| crystal | system | theory | remark | result |
|---|---|---|---|---|
| amorphous Al2O3 with 7.2 OH per nm² | reaction Mo(C6H6)2 → Mo(C6H6)* + C6H6, 1.11 nm² cell | rev-vdW-DF2//r²SCAN+rVV10 | not checked against measurements; a structure isn't fully relaxed; one patch of a glass that a learned potential made; other bonds change too; the slab has a lower form | reaction energy from the separated reactants to the separated products 0.94 eV |
| the reaction AlBr* + H* → Al* + HBr* on Mo(110) | - | RPBE//rev-vdW-DF2 | this method puts whole depositions too far uphill | ΔE_r (each adsorbed species calculated separately) 2.37 eV |
| bare (110) face of tungsten | reaction SiMe2Cl2 → SiC2H6* + Cl* + Cl* (SiMe2Cl2 = dichlorodimethylsilane), 1.13 nm² cell | r²SCAN+rVV10 | not checked against measurements | E(adsorbed products) − E(separated reactants), with the surface annealed -3.71 eV |
| reaction SiCH3* → CH3* + Si* on Ru/Si-terminated CsCl-type RuSi(110) | - | r²SCAN+rVV10//rev-vdW-DF2 | not checked against measurements | ΔE_r (each adsorbed species calculated separately) 1.19 eV |
| reaction Ru(cymene)* → Ru* + cymene* on Ru(10-15) | cymene: p-cymene | rev-vdW-DF2 | this method puts whole depositions too far uphill | ΔE_r (each adsorbed species calculated separately) 0.21 eV |
| AlBr₂* → AlBr* + Br* on Al/Sc-terminated Al₃Sc(111) | - | r²SCAN+rVV10//rev-vdW-DF2 | this method puts whole depositions too far uphill | ΔE_r (each adsorbed species calculated separately) -0.23 eV |
| bare TiN(100) surface | reaction RuCp2 → C10H9Ru* + H* (by C-H scission, on the surface's metal atoms; RuCp2 = bis(cyclopentadienyl)ruthenium) at a full inhibitor layer of trimethoxy(propyl)silane (bound by Si(nPr)(OMe)3 → SiC5H13O2* + CH3O*; 1.7 per nm²), 1.78 nm² cell | rev-vdW-DF2//r²SCAN+rVV10 | not checked against measurements | reaction energy from the separated reactants to the adsorbed products 1.95 eV |
| reaction dmap* → CH3N(CH3)CHCH(CH3)O* + H* on Ni/Si-terminated NiSi(111) | dmap: 1-dimethylamino-2-propoxide | optB88-vdW//rev-vdW-DF2 | not checked against measurements | ΔE_r (each adsorbed species calculated separately) -0.30 eV |
| dissociation of adsorbed Ir(cyclo[CCHCHCHCH])(CH₂CHCHCH₂) into Ir(CH₂CHCHCH₂)* and cyclo[CCHCHCHCH]* on Ir(111) | - | rev-vdW-DF2 | this method puts whole depositions too far uphill | ΔE_r (each adsorbed species calculated separately) 0.76 eV |
| the reaction Ta((CH3)3CN)(N(CH3)2)(NH2)* + H* → Ta((CH3)3CN)(NH2)* + HN(CH3)2* on N-terminated ε-TaN(10-11) | - | optB88-vdW//rev-vdW-DF2 | this method puts whole depositions too far uphill | ΔE_r (each adsorbed species calculated separately) 0.85 eV |
| a-Si₃N₄ with an areal density of 4.3 per nm² for NH₂ and 4.3 per nm² for NH | reaction Mo(CO)6 → Mo(CO)5* + CO at a full inhibitor layer of HCOOH (bound by HCOOH + NH2* → CHO2* + NH3; 4.3 per nm²), 1.16 nm² cell | rev-vdW-DF2//r²SCAN+rVV10 | not checked against measurements; its edge-sharing tetrahedra may be unusually reactive; one patch of a glass that a learned potential made; the slab has a lower form | reaction energy from the separated reactants to the adsorbed products 0.66 eV |
| *AlH(CH₃)₂Cl + *TaCl₄ → *Ta(CH₃)Cl₄ + *AlH(CH₃)Cl on Al-terminated Al₃Ta(110) | - | RPBE//rev-vdW-DF2 | this method puts whole depositions too far uphill; the program warned about an electronic state | ΔE_r (each adsorbed species calculated separately) 0.66 eV |
| H₂_ad → 2 H_ad on Co(0001) | - | optB88-vdW//rev-vdW-DF2 | not checked against measurements | ΔE_r (each adsorbed species calculated separately) -0.78 eV |
| hydroxylated m-ZrO₂(1̄11) with 4.5 × 10¹⁴ bridging OH/cm² | reaction Ru(chd)(CO)3 → RuC9H8O3* (in which its C bonds to the surface's O; Ru(chd)(CO)3 = tricarbonyl(1,3-cyclohexadiene)ruthenium), 1.33 nm² cell | optB88-vdW//r²SCAN+rVV10 | not checked against measurements | reaction energy from the separated reactants to the adsorbed products -0.35 eV |
| Cl-terminated Si(100)-(2×1), one Cl per dimer atom | etch step (*Si)GeCl3 → *SiCl + GeCl2(g) (GeCl2 leaving; once the site has reacted with 2 Cl2; Ge in place of the reacting Si atom), 1.18 nm² cell | HSE06-D3(BJ)//r²SCAN+rVV10 with a ωB97M-V cluster correction | not checked against measurements; includes the strain of a crowded layer | ΔE_rxn before desorption of the products -0.94 eV |
| Si₂N₂O glass | reaction Si-O + HBr → Si-Br + H-O of one molecule with one Si-O bond, at one 1.63 Å bond picked as typical, with the attacked Si bonded to 2 O and 2 N, and the leaving O to 2 Si at an angle of 135° to the bond | rev-vdW-DF2 on r²SCAN+rVV10 geometries | the same calculation in r2SCAN+rVV10 missed its lab check on reaction energies; a learned potential made the glass | E(product) − E(empty glass) − E(free molecule) 2.03 eV |